Computed values

DFT (r2SCAN) run on cubic OsAl [Pm3̄m], free-standing (100) nanofilm (thickness 0.75 nm), 5 atomic planes, top and bottom surfaces terminated by aluminum (remark: this method missed its lab check on elements' work functions) finished: work function = 3.05 eV
PBEsol on rescaled r2SCAN geometries run on hexagonal Pd₂Si [P6̄2m], unsupported Ø 0.96 nm nanowire with [21̄1̄0] axial orientation, made, 33-atom Pd₂₂Si₁₁ repeat unit (remark: this method missed its lab check on elements' work functions; partly reconstructed from the ideal cut) finished: work function = 4.68 eV
PBEsol on rescaled r2SCAN geometries run on tetragonal Pt₂Si [I4/mmm], unsupported Ø 0.77 nm nanowire with [100] axial orientation, made, 12-atom Pt₈Si₄ repeat unit (remark: this method missed its lab check on elements' work functions) finished: work function = 4.76 eV
rev-vdW-DF2 run on MoO₂ overlayer on Mo(111), simulation cell of 1.2 nm² in the surface plane finished: work function (11.6 per nm²) = 6.16 eV, mean Bader charge per adsorbate (11.6 per nm²) = -0.36 e
rev-vdW-DF2//r2SCAN+rVV10 run on H-covered Rh(100) at a coverage of 0.9 H atoms/nm², starting from the clean surface, lateral cell area of 1.15 nm² (remark: r2SCAN+rVV10 missed its lab check on level shifts) finished: work function = 5.41 eV, change in work function from the unmodified surface = 0.03 eV
rev-vdW-DF2 run on adlayer of atomic Cu on Al/Cu-terminated θ-CuAl2(101), simulation cell of 1.41 nm² in the surface plane (remark: lies above a mixture of thinner and denser layers in rev-vdW-DF2) finished: work function (2.1 per nm²) = 4.61 eV, mean Bader charge per adsorbate (2.1 per nm²) = -0.99 e
PBEsol on rescaled r2SCAN geometries run on hexagonal Re [P6₃/mmc], unsupported Ø 0.77 nm nanowire with [101̄0] axial orientation, made, 15 atoms/cell (remark: this method missed its lab check on elements' work functions) finished: work function = 4.31 eV
r2SCAN+rVV10 run on S-covered Cu(100) at a coverage of 1.0 S atoms/nm², starting from the clean surface, lateral cell area of 1.01 nm² (remark: this method missed its lab check on level shifts) finished: work function = 4.79 eV, change in work function from the unmodified surface = 0.19 eV
RPBE on rescaled r2SCAN geometries run on cubic HfN [Fm3̄m], unsupported Ø 1.28 nm nanowire with [110] axial orientation, made, 36-atom Hf₁₈N₁₈ repeat unit (remark: this method missed its lab check on elements' work functions) finished: work function = 3.54 eV
rev-vdW-DF2 run on adlayer of acac on Al/Cu-terminated η2-CuAl(001) (axes b < c < a), 1.48 nm² cell, acac: acetylacetonate finished: work function (0.7 per nm²) = 3.45 eV, mean Bader charge per adsorbate (0.7 per nm²) = -1.04 e, work function (1.4 per nm²) = 3.06 eV, mean Bader charge per adsorbate (1.4 per nm²) = -1.07 e, work function (2.0 per nm²) = 2.83 eV, mean Bader charge per adsorbate (2.0 per nm²) = -1.10 e
r2SCAN+rVV10 run on S-covered Ir(100) at a coverage of 13.6 S atoms/nm², starting from the clean surface, lateral cell area of 1.18 nm² (remark: a rebuilt layer, which a real surface needn't reach; this method missed its lab check on level shifts) finished: work function = 5.33 eV, change in work function from the unmodified surface = -0.41 eV
DFT (r2SCAN) run on tetragonal Al₃Hf [I4/mmm], unsupported Ø 0.56 nm nanowire with [110] axial orientation, made, D0₂₂ structure, 8 atoms per repeat, Al₆Hf₂ (remark: this method missed its lab check on elements' work functions; partly reconstructed from the ideal cut; magnetic here, unlike the bulk, perhaps spuriously) finished: work function = 3.64 eV
DFT (r2SCAN) run on trigonal Ni₂Al₃ [P3̄m1], unsupported Ø 0.74 nm nanowire with [101̄0] axial orientation, made, 22-atom Al₁₄Ni₈ repeat unit (remark: this method missed its lab check on elements' work functions; partly reconstructed from the ideal cut; a lower structure may have been missed; counted from a Fermi level inside its gap) finished: work function = 4.36 eV
RPBE//r2SCAN+rVV10 run on initially bare Ru(10-10), after adsorbing 1.1 Br per nm², 0.92 nm² cell (remark: r2SCAN+rVV10 missed its lab check on level shifts; r2SCAN+rVV10's magnetism here may be an artefact) finished: work function = 4.70 eV, change in work function from the unmodified surface = 0.13 eV
DFT (r2SCAN) run on hexagonal MoP [P6̄m2], free-standing (0001) nanofilm (thickness 1.11 nm), 7 atomic layers, Mo-terminated on both sides, ordered Cl adlayer of 5.5 atoms/nm² on the top surface (remark: this method missed its lab check on elements' work functions) finished: work function (mean of the top and bottom faces) = 4.30 eV
PBEsol on rescaled r2SCAN geometries run on tetragonal Os₂Al₃ [I4/mmm], free-standing (110) nanofilm (thickness 0.44 nm), 2-layer slab (remark: this method missed its lab check on elements' work functions) finished: work function = 4.64 eV
DFT (r2SCAN) run on Al3Ti [I4/mmm], free-standing 1.83 nm thick (112) film, D022 structure, 8 atomic layers (remark: this method missed its lab check on elements' work functions; magnetic here, unlike the bulk, perhaps spuriously) finished: work function = 4.17 eV
PBEsol on rescaled r2SCAN geometries run on cubic AuAl₂ [Fm3̄m], free-standing (111) nanofilm (thickness 1.04 nm), 9 atomic layers, Al termination top and bottom, bulk-truncated d_12(Al–Au) = 0.87 Å (remark: this method missed its lab check on elements' work functions) finished: work function = 4.19 eV
DFT (r2SCAN) run on orthorhombic PtSi [Pnma], free-standing (100) nanofilm (thickness 1.68 nm), 24 atomic layers, Si termination top and bottom, bulk-truncated d_12(Si–Pt) = 0.96 Å (remark: this method missed its lab check on elements' work functions) finished: work function = 5.08 eV
r2SCAN+rVV10 run on initially bare NbN(100), after replacing 1.3 N per nm² by 3 F each, lateral cell area of 0.78 nm² finished: work function = 5.07 eV, change in work function from the unmodified surface = 1.90 eV
RPBE on rescaled r2SCAN geometries run on tetragonal Ta₂Si [I4/mcm], unsupported Ø 0.85 nm nanowire with [001] axial orientation, made, 18-atom Ta₁₂Si₆ repeat unit (remark: this method missed its lab check on elements' work functions) finished: work function = 3.77 eV
RPBE on rescaled r2SCAN geometries run on OsSi [Pm-3m], free-standing 1.91 nm thick (100) film, 13 atomic layers, both faces Si-terminated (remark: this method missed its lab check on elements' work functions) finished: work function = 5.10 eV
r2SCAN+rVV10 run on Cl-covered Ta(110) at a coverage of 9.8 Cl atoms/nm², starting from the clean surface, lateral cell area of 0.92 nm² (remark: this method missed its lab check on level shifts) finished: work function = 4.00 eV, change in work function from the unmodified surface = -0.94 eV
PBEsol on rescaled r2SCAN geometries run on cubic PtAl [P2₁3], free-standing (100) nanofilm (thickness 0.73 nm), film of 6 atomic layers, two mixed Al/Pt surfaces cut 0.92 Å above the underlying Al/Pt layer, top surface covered with an ordered chlorine adlayer of 4.2 atoms nm⁻² (remark: this method missed its lab check on elements' work functions) finished: work function (mean of the top and bottom faces) = 5.14 eV
RPBE on rescaled r2SCAN geometries run on cubic CoSi₂ [Fm3̄m], free-standing (110) nanofilm (thickness 1.13 nm), 6-atomic-layer slab, ordered N adsorption on the top side at a coverage of 5 × 10¹⁴ atoms/cm² (remark: this method missed its lab check on elements' work functions) finished: work function (mean of the top and bottom faces) = 5.06 eV
RPBE on rescaled r2SCAN geometries run on TiSi2 [Fddd], free-standing 1.24 nm thick (111) film, with a the shortest axis and c the longest, 20 atomic layers, both faces Si-terminated and cut 0.28 Å above the next Si layer, with 4.4 N atoms/nm² adsorbed in an ordered layer on the top face (remark: this method missed its lab check on elements' work functions) finished: work function (mean of the top and bottom faces) = 4.75 eV
RPBE//r2SCAN+rVV10 run on initially bare W(110), after adsorbing 10.6 I per nm², 0.85 nm² cell (remark: a rebuilt layer, which a real surface needn't reach; r2SCAN+rVV10 missed its lab check on level shifts) finished: work function = 5.10 eV, change in work function from the unmodified surface = 0.46 eV
r2SCAN+rVV10 run on initially bare Nb(110), after adsorbing 9.8 H per nm², 0.92 nm² cell (remark: this method missed its lab check on level shifts) finished: work function = 4.44 eV, change in work function from the unmodified surface = -0.25 eV
RPBE on rescaled r2SCAN geometries run on hexagonal Ti [P6₃/mmc], unsupported Ø 0.79 nm nanowire with [0001] axial orientation, made, 13 atoms/cell (remark: this method missed its lab check on elements' work functions; partly reconstructed from the ideal cut) finished: work function = 3.27 eV
PBEsol on rescaled r2SCAN geometries run on hexagonal Al₃Ir [P6₃/mmc], unsupported Ø 0.45 nm nanowire with [0001] axial orientation, made, 8-atom Al₆Ir₂ repeat unit (remark: this method missed its lab check on elements' work functions; partly reconstructed from the ideal cut; run without spin, though it may be magnetic) finished: work function = 4.16 eV
RPBE on rescaled r2SCAN geometries run on cubic TaC [Fm3̄m], free-standing (100) nanofilm (thickness 2.9 nm), 13-layer slab (remark: this method missed its lab check on elements' work functions) finished: work function = 3.53 eV